Computed values

At the r2SCAN+rVV10 level, the (11-1) surface of Y5GaS9 (P-1) (ending in Y5S9 over 2 Ga) shows a height of occupied surface states above the valence-band maximum (VBM) of 0.41 eV and a direction-averaged surface stress (tensile positive) of 0.6 N/m.